Calculated properties

With r2SCAN meta-GGA, we obtain for F₇FrRb₂Si (P4/mbm) an E(VB) − E(VB−1) of 0.00 eV.
Calculations on GaLa₅Te₈ (I-4) with r²SCAN+rVV10 yield an E(VB) − E(VB−1) of 0.39 eV.
With r²SCAN+rVV10, we obtain for As₄GeSr₄ (P4₂/nmc) an E(VB) − E(VB−1) of 0.00 eV.
Calculations on Cs2Li2CeO4 (C2/m) with r2SCAN meta-GGA yield an E(VB) − E(VB−1) of 0.16 eV.
Calculations on ErO₆RhSr₃ (R-3c) with r2SCAN meta-GGA yield an E(VB) − E(VB−1) of 0.00 eV.
With r²SCAN+rVV10, we obtain for Cu₂In₂STe₃ (C2) an E(VB) − E(VB−1) of 0.01 eV.
With r²SCAN+rVV10, we obtain for C₁₂H₁₁NO₂ (P-1) an E(VB) − E(VB−1) of 0.19 eV.
With r2SCAN meta-GGA, we obtain for β-C₂CdO₄ an E(VB) − E(VB−1) of 0.00 eV.
With r²SCAN+rVV10, we obtain for Cl₆HgPbTl₂ (R3) an E(VB) − E(VB−1) of 0.64 eV.
Calculations on ordered Ge₀.₅Si₀.₅O₂ (I-4) with r2SCAN meta-GGA yield an E(VB) − E(VB−1) of 0.00 eV.
With r²SCAN+rVV10, we obtain for C₈H₁₀BaN₄O₈ (P-1) an E(VB) − E(VB−1) of 0.00 eV.
Calculations on NaZnHSe (R-3m) with r2SCAN meta-GGA yield an E(VB) − E(VB−1) of 0.16 eV.
Calculations on Ba₃Ga₁₀GeO₂₀ (C2/m) with r2SCAN meta-GGA yield an E(VB) − E(VB−1) of 0.02 eV.
With r²SCAN+rVV10, we obtain for AgAsBa (P6₃/mmc) an E(VB) − E(VB−1) of 0.00 eV.
With r2SCAN meta-GGA, we obtain for HMgN (P6/m) an E(VB) − E(VB−1) of 0.00 eV.
With r²SCAN+rVV10, we obtain for H₅NO₇S₂ (P2₁/c) an E(VB) − E(VB−1) of 0.00 eV.